{"formula": "Si(OSiH3)F2-OSiH3 + NH4⁺/F⁻ (aqueous Si–O cleavage, SiO2 cluster model)", "case": "3 further explicit waters, etchant at 1 mol/L, its parts already together, associative path", "xc": "ωB97M-V/SMD//B3LYP-D4", "remark": "this method missed its lab check; in ωB97M-V/SMD it lies below a neighboring minimum, so is no barrier from that side", "ΔG‡(TS1) vs. separated reactants (Si–F formation, 25 °C) [kJ/mol]": 11.7, "G(TS4) − G(separated reactants) for Si-O cleavage at 25 °C [kJ/mol]": 25.4}
{"formula": "aqueous cleavage of the Si-O bond of Si(OH)3-OGe(OH)3 (a cluster model of SiGe's oxide) by water (helped by H3PO4)", "case": "3 further explicit waters, etchant at 1 mol/L, associative path", "xc": "PBE0-D3(BJ)/SMD//B3LYP-D4", "remark": "this method missed its lab check; in ωB97M-V/SMD it lies below a neighboring minimum, so is no barrier from that side", "ΔG‡(TS1) vs. separated reactants (Si–O formation, 25 °C) [kJ/mol]": 58.7}
{"formula": "aqueous Ge–Si scission in a Ge(SiH3)(OH)2-SiH3 cluster used to model SiGe (H2O as the attacking species, ethylenediamine as the promoter)", "case": "3 further explicit waters, etchant at 1 mol/L, associative path", "xc": "LC-ωPBE-D3(BJ)/SMD//B3LYP-D4", "remark": "this method missed its lab check; in ωB97M-V/SMD it lies below a neighboring minimum, so is no barrier from that side", "ΔG‡(TS1) vs. separated reactants (Ge–O formation + H transfer, 25 °C) [kJ/mol]": 40.0}
{"formula": "aqueous reaction of water with the GeO2 model cluster GeCl3-OGeH3 that breaks the Ge–O bond", "case": "3 further explicit waters, in pure water, associative path", "xc": "LC-ωPBE-D3(BJ)/SMD//B3LYP-D4", "remark": "this method missed its lab check; the vibrations don't confirm a saddle", "ΔG‡(TS1) vs. separated reactants (Ge–O formation, 25 °C) [kJ/mol]": 36.8, "G(TS4) − G(separated reactants) for Ge-O cleavage at 25 °C [kJ/mol]": 43.7}
{"formula": "aqueous-phase Si–N bond cleavage by H2O, aided by F⁻, in the SiN_x model cluster SiF3-N(SiH3)2", "case": "3 further explicit waters, etchant at 1 mol/L, associative path", "xc": "ωB97M-V/SMD//B3LYP-D4", "remark": "this method missed its lab check; no saddle was found, so a constrained structure stands in for it; in ωB97M-V/SMD it lies below a neighboring minimum, so is no barrier from that side", "ΔG‡(TS1) vs. separated reactants (Si–F formation, 25 °C) [kJ/mol]": 25.7}
{"formula": "aqueous cleavage of the Si-Si bond of SiH2(OH)-SiH2BH3⁻ (a cluster model of boron-doped silicon) by HF2⁻", "case": "3 further explicit waters, etchant at 1 mol/L, associative path", "xc": "ωB97M-V/C-PCM//B3LYP-D4", "remark": "this method missed its lab check; no saddle was found, so a constrained structure stands in for it; continuum solvation is poor at so high a charge", "ΔG‡(TS1) vs. separated reactants (Si–F formation, 25 °C) [kJ/mol]": 63.2}
{"formula": "Ge–H bond cleavage in the germanium cluster model GeH(GeH3)2-H by OH⁻ in aqueous solution", "case": "no further explicit waters, etchant at 1 mol/L, direct path with no adduct", "xc": "LC-ωPBE-D3(BJ)/SMD//B3LYP-D4", "remark": "this method missed its lab check; no saddle was found, so a constrained structure stands in for it; with so few waters the separated reactants lie too high, so the etchant seems too reactive", "free energy of TS1 (forming Ge-O, breaking Ge-H) relative to isolated reactants at 25 °C [kJ/mol]": 85.7}
{"formula": "breaking of the Si-O bond in a cluster model of SiO2, Si(OH)F2-OSiH3, on reaction with F⁻ in the aqueous phase", "case": "6 further explicit waters, etchant at 1 mol/L, associative path", "xc": "ωB97M-V/C-PCM//B3LYP-D4", "remark": "this method missed its lab check; in ωB97M-V/SMD it lies below a neighboring minimum, so is no barrier from that side", "ΔG‡(TS1) vs. separated reactants (Si–F formation, 25 °C) [kJ/mol]": 12.1, "free energy of the H-transfer transition state TS3 relative to the isolated reactants at 25 °C [kJ/mol]": 28.9, "Gibbs free energy of the fourth transition state (H transfer) relative to the separated reactants at 25 °C [kJ/mol]": 27.1}
{"formula": "aqueous oxidation of the Si-Ge bond of SiH-Ge at a corner of a ten-atom cage cut from silicon and capped with H, as on a (111) face, with Si elsewhere (a cluster model of SiGe) by H2O2", "case": "3 further explicit waters, etchant at 1 mol/L, multistep oxidation", "xc": "PBE0-D3(BJ)/SMD//B3LYP-D4", "remark": "this method missed its lab check; in ωB97M-V/SMD it lies below a neighboring minimum, so is no barrier from that side", "first transition-state Gibbs energy referenced to infinitely separated reactants (silicon–oxygen bond formation and 2 hydrogen transfers, 25 °C) [kJ/mol]": 91.0}
{"formula": "oxidation of the Si–H bond in the silicon cluster model Si(SiH3)F2–H by HO2⁻ in aqueous solution", "case": "3 further explicit waters, etchant at 1 mol/L, multistep oxidation", "xc": "DLPNO-CCSD(T)/CBS//B3LYP-D4 plus ωB97M-V/SMD solvation", "remark": "this method missed its lab check; no saddle was found, so a constrained structure stands in for it", "ΔG‡(TS1) vs. separated reactants (Si–O formation, 25 °C) [kJ/mol]": 18.9}
{"formula": "rupture of the Si–Cl bond in SiH3-Cl by hydrolysis in aqueous medium with HF as promoter", "case": "3 further explicit waters, etchant at 1 mol/L, associative path", "xc": "ωB97M-V/SMD//B3LYP-D4", "remark": "this method missed its lab check; no saddle was found, so a constrained structure stands in for it", "ΔG‡(TS1) vs. separated reactants (Si–O formation, 25 °C) [kJ/mol]": 28.2}
{"formula": "aqueous cleavage of the Si-O bond of SiF3-OSO2OH (a cluster model of SiO2 in sulfuric acid) by HF2⁻", "case": "3 further explicit waters, etchant at 1 mol/L, associative path", "xc": "r2SCAN-D4/SMD//B3LYP-D4", "remark": "this method missed its lab check; no saddle was found, so a constrained structure stands in for it", "ΔG‡(TS1) vs. separated reactants (Si–F formation, 25 °C) [kJ/mol]": -69.8}
{"formula": "aq. H2O2 oxidation of Ga(OH)2(H2O)-AsH2 (Ga-As bond, GaAs cluster model)", "case": "2 further explicit waters, etchant at 1 mol/L, multistep oxidation", "xc": "ωB97M-V/SMD//B3LYP-D4", "remark": "this method missed its lab check; probably too high, as this functional overestimates saddles with a long O-O bond; includes the metal's uptake of water; the metal may hold too few waters", "Gibbs energy of the first transition state relative to the separated reactants (As-O forms, O-O breaks and 2 H transfers, 25 °C) [kJ/mol]": 110.2}
{"formula": "cleavage of the Si–Si bond in the Si cluster model SiF3-SiH3 by aqueous OH⁻", "case": "3 further explicit waters, etchant at 1 mol/L, associative path", "xc": "DLPNO-CCSD(T)/CBS//B3LYP-D4 plus ωB97M-V/SMD solvation", "remark": "this method missed its lab check; no saddle was found, so a constrained structure stands in for it", "ΔG‡(TS1) vs. separated reactants (Si–O formation, 25 °C) [kJ/mol]": 45.8}
{"formula": "the aqueous cleavage of the Si-O bond of SiF3-OSiH3 (a cluster model of SiO2) by F⁻", "case": "3 further explicit waters, etchant at 1 mol/L, associative path", "xc": "ωB97M-V/SMD//B3LYP-D4", "remark": "this method missed its lab check; no saddle was found, so a constrained structure stands in for it; in ωB97M-V/SMD it lies below a neighboring minimum, so is no barrier from that side", "ΔG‡(TS1) vs. separated reactants (Si–F formation, 25 °C) [kJ/mol]": 27.0}
{"formula": "aqueous cleavage of the Si-H bond of Si(SiH3)(CH3)(OH)-H (a cluster model of silicon with carbon) by F⁻", "case": "3 further explicit waters, etchant at 1 mol/L, associative path", "xc": "ωB97M-V/C-PCM//B3LYP-D4", "remark": "this method missed its lab check; in ωB97M-V/SMD it lies below a neighboring minimum, so is no barrier from that side", "ΔG‡(TS1) vs. separated reactants (Si–F formation, 25 °C) [kJ/mol]": 45.3, "free energy of the H-transfer transition state TS3 relative to the isolated reactants at 25 °C [kJ/mol]": 62.1}
{"formula": "the aqueous cleavage of the Si-N bond of SiH(OH)2-NHSiH3 (a cluster model of silicon nitride) by acid hydrolysis with H3O⁺", "case": "3 further explicit waters, etchant at 1 mol/L, associative path", "xc": "ωB97M-V/C-PCM//B3LYP-D4", "remark": "this method missed its lab check; the vibrations don't confirm a saddle", "ΔG‡(TS1) vs. separated reactants (Si–O formation, 25 °C) [kJ/mol]": 30.9}
{"formula": "aq. H2O2 oxidation of GeF3-SnH3 (Ge-Sn bond, GeSn cluster model)", "case": "3 further explicit waters, etchant at 1 mol/L, multistep oxidation", "xc": "PBE0-D3(BJ)/SMD//B3LYP-D4", "remark": "this method missed its lab check; the vibrations don't confirm a saddle", "ΔG‡(TS1) vs. separated reactants (Sn–O formation, 25 °C) [kJ/mol]": 41.8}
{"formula": "the aqueous cleavage of the Sn-O bond of Sn(CH3)(OH)2-OSn(OH)2CH3 (a cluster model of a tin-oxo resist) by H3PO4", "case": "3 further explicit waters, etchant at 1 mol/L, a path on which the metal first binds the new group", "xc": "ωB97M-V/C-PCM//B3LYP-D4", "remark": "this method missed its lab check; no saddle was found, so a constrained structure stands in for it; includes the metal's uptake of water; the metal may hold too few waters; forms with a further bridge, which can be much lower, were left out", "ΔG‡(TS1) vs. separated reactants (Sn–O formation, 25 °C) [kJ/mol]": -16.5, "ΔG(separated reactants → Sn-O cleavage TS3) at 25 °C [kJ/mol]": -33.5}
{"formula": "aqueous cleavage of the Si-O bond of Si(OH)2-O in the ring Si(OH)2O(SiH2O)3 (a cluster model of SiO2) by acid hydrolysis with H3O⁺", "case": "3 further explicit waters, etchant at 1 mol/L, associative path", "xc": "ωB97M-V/C-PCM//B3LYP-D4", "remark": "this method missed its lab check; in ωB97M-V/SMD it lies below a neighboring minimum, so is no barrier from that side; probably too high, as the hydronium must stay beside the bond", "ΔG‡(TS1) vs. separated reactants (Si–O formation, 25 °C) [kJ/mol]": 89.2, "G_rel of the 2nd TS (H transfer, 25 °C, reference: reactants at infinite separation) [kJ/mol]": 87.6}
{"formula": "the aqueous oxidation of the Si-Si bond of SiH(SiH3)(OH)-SiH3 (a cluster model of silicon) by peracetic acid", "case": "3 further explicit waters, etchant at 1 mol/L, multistep oxidation", "xc": "LC-ωPBE-D3(BJ)/SMD//B3LYP-D4", "remark": "this method missed its lab check; in ωB97M-V/SMD it lies below a neighboring minimum, so is no barrier from that side", "first transition-state Gibbs energy referenced to infinitely separated reactants (silicon–oxygen bond formation and 2 hydrogen transfers, 25 °C) [kJ/mol]": 68.6}
{"formula": "HF-aided breaking of the Si-Si bond by H2O under aqueous conditions in silicon modeled as the cluster Si(OH)3-SiH3", "case": "3 further explicit waters, etchant at 1 mol/L, associative path", "xc": "ωB97M-V/SMD//B3LYP-D4", "remark": "this method missed its lab check; in ωB97M-V/SMD it lies below a neighboring minimum, so is no barrier from that side", "ΔG‡(TS1) vs. separated reactants (Si–O formation, 25 °C) [kJ/mol]": 65.8}
{"formula": "rupture of the Si–Br bond in SiH3-Br by hydrolysis in aqueous medium with HF as promoter", "case": "3 further explicit waters, etchant at 1 mol/L, associative path", "xc": "ωB97M-V/SMD//B3LYP-D4", "remark": "this method missed its lab check; no saddle was found, so a constrained structure stands in for it", "ΔG‡(TS1) vs. separated reactants (Si–O formation, 25 °C) [kJ/mol]": 30.0}
{"formula": "aqueous cleavage of the Si-O bond of SiF3-OPO(OH)2 (a cluster model of phosphosilicate glass) by F⁻", "case": "3 further explicit waters, etchant at 1 mol/L, associative path", "xc": "ωB97M-V/C-PCM//B3LYP-D4", "remark": "this method missed its lab check; no saddle was found, so a constrained structure stands in for it", "ΔG‡(TS1) vs. separated reactants (Si–O formation, 25 °C) [kJ/mol]": -28.5}
{"formula": "aqueous-phase Si–H bond breaking induced by OH⁻ in the Si(GeH3)F2–H cluster representing SiGe", "case": "3 further explicit waters, etchant at 1 mol/L, associative path", "xc": "PBE0-D3(BJ)/SMD//B3LYP-D4", "remark": "this method missed its lab check; no saddle was found, so a constrained structure stands in for it", "ΔG‡(TS1) vs. separated reactants (Si–O formation + H transfer, 25 °C) [kJ/mol]": 41.8}